Computed values

α-cristobalite SiO2(101) surface with a single-silanol density of 4.9 nm⁻², reaction O-SiMe3* + OH → O-SiMe2(OH)* + Me (ligand's substitution by a radical; following O-H* + SiMe3(NMe2) → O-SiMe3* + HNMe2; the grafted Si is bonded to one O of the surface), A = 1.63 nm² per surface cell
functional: ωB97M-V//r2SCAN+rVV10
remark: not checked against measurements
adsorption energy before reaction (negative if bound): -0.23 eV
reaction energy (from the separated reactants to the separated products, at the best site found): -2.01 eV

H-terminated Si(111) with one H per top-layer Si atom, etch step (*Si)3SiH + CF2(g) → (*Si)2SiH-CF2-*Si (CF2 inserting into the Si-Si back bond), surface area of 1.15 nm² per cell
functional: ωB97M-V//r2SCAN+rVV10
remark: not checked against measurements
adsorption energy before reaction (negative if bound): -0.12 eV
reaction energy (from the separated reactants to the product): -1.14 eV